DFT results

Calculations on C₄₈H₂₀Cl₄ (P1̄) with HSE06+D3(BJ) yield a theoretical smallest direct gap of 2.817 eV.